Computed values

Calculations on Ge9Si2C [P3m1] with LDA yield a mean density of states in a window of roughly ±0.4 eV centred on EF of 0.108 states/eV per atom.